Computed values

A slab cut parallel to the (001) plane of PtAl (about 10 Å thick, with Co for the outermost Al) was studied in DFT-PBE, where its average distance from each atom to its closest neighbor equals 2.545 Å, its separation of the outermost nuclei along the surface normal equals 7.875 Å and its nearest-neighbour distance from a substitution site to the rest of the slab equals 2.560 Å.
CuAl4 (001) (space group C2/m, No. 12) (11.9 Å film) was studied in DFT-PBE, where its average distance from each atom to its closest neighbor equals 2.645 Å, its distance between the top and bottom atomic planes of the slab equals 10.32 Å and its closest atom–atom distance equals 2.640 Å.
Within DFT-PBE, AlCu2InO4 (11-20) (space group P-3m1, No. 164) (7.8 Å film) is found to have an average distance from each atom to its closest neighbor of 1.890 Å, a distance between the top and bottom atomic planes of the slab of 6.739 Å and a closest atom–atom distance of 1.800 Å.
Within DFT-PBEsol, ScZnAlO4 (11-20) (space group R3m, No. 160) (8.0 Å film) is found to have an average distance from each atom to its closest neighbor of 1.889 Å, a distance between the top and bottom atomic planes of the slab of 6.684 Å and a closest atom–atom distance of 1.778 Å.
Within DFT-PBEsol, ordered Ta0.5Nb0.5Te4 (100) (space group P422, No. 89) (6.5 Å film) is found to have an average distance from each atom to its closest neighbor of 2.853 Å, a distance between the top and bottom atomic planes of the slab of 4.301 Å and a closest atom–atom distance of 2.823 Å.
Within DFT-PBEsol, theta-CuGa2 (001) (11.5 Å film) is found to have an average distance from each atom to its closest neighbor of 2.588 Å, a distance between the top and bottom atomic planes of the slab of 9.365 Å and a closest atom–atom distance of 2.531 Å.
GeCu2O4 (101) (space group I-42m, No. 121) (4.1 Å film) was studied in DFT-PBE, where its average distance from each atom to its closest neighbor equals 1.806 Å, its distance between the top and bottom atomic planes of the slab equals 2.833 Å and its closest atom–atom distance equals 1.784 Å.
Within DFT (LDA), RbScO2 (11-20) (space group R-3m, No. 166) (4.8 Å film) is found to have an average distance from each atom to its closest neighbor of 2.217 Å, a distance between the top and bottom atomic planes of the slab of 3.962 Å and a closest atom–atom distance of 1.966 Å.
Within PBE+D3(BJ), an atomically thin sheet of MoReS4 (space group Pm, No. 6) (1 layer) is found to have an average distance from each atom to its closest neighbor of 2.389 Å, a separation of the outermost nuclei along the surface normal of 3.310 Å, a lattice constant a of 3.097 Å and a lattice parameter b of 5.488 Å.
An atomically thin sheet of TaMoS4 (space group Pm, No. 6) (1 layer) was studied in PBE+D3(BJ), where its average distance from each atom to its closest neighbor equals 2.426 Å, its separation of the outermost nuclei along the surface normal equals 3.134 Å, its lattice constant a equals 3.245 Å and its lattice parameter b equals 5.626 Å.
Within DFT-PBE, barium yttrium tantalate (110) (space group Fm-3m, No. 225) (9.0 Å film) is found to have an average distance from each atom to its closest neighbor of 2.160 Å, a distance between the top and bottom atomic planes of the slab of 8.564 Å and a closest atom–atom distance of 1.872 Å.
A (110) film of Co (about 9 Å thick, with Fe for the outermost Co) was studied in DFT-PBEsol, where its average distance from each atom to its closest neighbor equals 2.405 Å, its separation of the outermost nuclei along the surface normal equals 7.249 Å and its nearest-neighbour distance from a substitution site to the rest of the slab equals 2.390 Å.
Within DFT-PBEsol, TiRuO4 (010) (space group Cmmm, No. 65) (6.6 Å film) is found to have an average distance from each atom to its closest neighbor of 1.870 Å, a distance between the top and bottom atomic planes of the slab of 5.986 Å and a closest atom–atom distance of 1.809 Å.
The (0001) surface of β-Sn3N4 (space group P63/m) (3.5 Å film) was studied in DFT-PBE, where its average distance from each atom to its closest neighbor equals 2.037 Å, its distance between the top and bottom atomic planes of the slab equals 3.038 Å and its closest atom–atom distance equals 2.023 Å.
Within DFT-PBE, W4Ag (010) (space group Fmmm, No. 69) (6.7 Å film) is found to have an average distance from each atom to its closest neighbor of 2.694 Å, a distance between the top and bottom atomic planes of the slab of 4.775 Å and a closest atom–atom distance of 2.637 Å.
ordered Mg0.5Zn0.5O (010) (space group Cm, No. 8) (6.5 Å film) was studied in DFT (LDA), where its average distance from each atom to its closest neighbor equals 1.889 Å, its distance between the top and bottom atomic planes of the slab equals 4.950 Å and its closest atom–atom distance equals 1.838 Å.
The (11-20) surface of CrNiTe2 (space group P-3m1) (4.0 Å film) was studied in DFT-PBE (remark: doubtful), where its average distance from each atom to its closest neighbor equals 2.598 Å, its distance between the top and bottom atomic planes of the slab equals 2.658 Å and its closest atom–atom distance equals 2.577 Å.
hcp strontium (10-10) (3.6 Å film) was studied in DFT-PBEsol, where its average distance from each atom to its closest neighbor equals 4.148 Å, its distance between the top and bottom atomic planes of the slab equals 0.931 Å and its closest atom–atom distance equals 4.148 Å.
The (001) surface of eta-AuSn4 (space group Ccce) (9.8 Å film) was studied in DFT-r2SCAN, where its average distance from each atom to its closest neighbor equals 2.787 Å, its distance between the top and bottom atomic planes of the slab equals 8.821 Å and its closest atom–atom distance equals 2.744 Å.
Within r2SCAN+rVV10, a sheet of Sn2PtS3Se3 (space group Cm) (1 layer) is found to have an average distance from each atom to its closest neighbor of 2.517 Å, a separation of the outermost nuclei along the surface normal of 3.204 Å, a lattice constant a of 3.690 Å and a lattice parameter b of 19.05 Å.
Within PBE+D3(BJ), a sheet of Hf3SSe2Te3 (space group Cm) (2 layers) is found to have an average distance from each atom to its closest neighbor of 2.692 Å, a separation of the outermost nuclei along the surface normal of 9.803 Å and an average layer-to-layer distance of 6.371 Å.
Within DFT-PBEsol, wurtzite boron phosphide (10-10) (13.8 Å film) is found to have an average distance from each atom to its closest neighbor of 1.920 Å, a distance between the top and bottom atomic planes of the slab of 11.94 Å and a closest atom–atom distance of 1.825 Å.
The (110) surface of GeSiO4 (space group I41md) (4.3 Å film) was studied in DFT-PBEsol, where its average distance from each atom to its closest neighbor equals 1.744 Å, its distance between the top and bottom atomic planes of the slab equals 4.021 Å and its closest atom–atom distance equals 1.708 Å.
AuCuSn2 (010) (space group Imm2, No. 44) (15.7 Å film) was studied in DFT-PBEsol, where its average distance from each atom to its closest neighbor equals 2.631 Å, its distance between the top and bottom atomic planes of the slab equals 15.46 Å and its closest atom–atom distance equals 2.458 Å.
Within DFT-PBEsol, HfTaC2 (110) (space group P4/mmm, No. 123) (11.3 Å film) is found to have an average distance from each atom to its closest neighbor of 2.191 Å, a distance between the top and bottom atomic planes of the slab of 9.096 Å and a closest atom–atom distance of 2.069 Å.
Within DFT-PBE, a slab cut parallel to the (010) plane of BeNi3Al2 (about 12 Å thick ({110} on the underlying cubic axes), with Si for the outermost Al) is found to have an average distance from each atom to its closest neighbor of 2.335 Å, a separation of the outermost nuclei along the surface normal of 9.834 Å and a nearest-neighbour distance from a substitution site to the rest of the slab of 2.351 Å.
LiSn2As2 (11-20) (space group R-3m, No. 166) (8.0 Å film) was studied in DFT-PBEsol, where its average distance from each atom to its closest neighbor equals 2.664 Å, its distance between the top and bottom atomic planes of the slab equals 6.087 Å and its closest atom–atom distance equals 2.588 Å.
Within DFT-PBEsol, CoNi2Si6 (10-10) (space group P-3m1, No. 164) (13.0 Å film) is found to have an average distance from each atom to its closest neighbor of 2.280 Å, a distance between the top and bottom atomic planes of the slab of 11.93 Å and a closest atom–atom distance of 2.218 Å.
The (110) surface of WNi (space group P4/mmm) (9.3 Å film) was studied in DFT-r2SCAN, where its average distance from each atom to its closest neighbor equals 2.553 Å, its distance between the top and bottom atomic planes of the slab equals 7.366 Å and its closest atom–atom distance equals 2.500 Å.
Pd2Ni5 (100) (space group C2/m, No. 12) (12.0 Å film) was studied in DFT-PBEsol, where its average distance from each atom to its closest neighbor equals 2.469 Å, its distance between the top and bottom atomic planes of the slab equals 11.05 Å and its closest atom–atom distance equals 2.411 Å.
ZrTiGe2Si2 (100) (space group C2, No. 5) (6.6 Å film) was studied in DFT-r2SCAN, where its average distance from each atom to its closest neighbor equals 2.592 Å, its distance between the top and bottom atomic planes of the slab equals 4.617 Å and its closest atom–atom distance equals 2.517 Å.
Within PBE+D3(BJ), an atomically thin sheet of MoSSe (space group P6_3mc, No. 186) (5 layers) is found to have an average distance from each atom to its closest neighbor of 2.445 Å, a separation of the outermost nuclei along the surface normal of 28.10 Å and an average layer-to-layer distance of 6.214 Å.